We ran isotropic Eliashberg theory in r²SCAN on cubic NaPdH<sub>3</sub> (No. 221) and found that its superconducting transition temperature from isotropic Eliashberg theory is 0.2 K.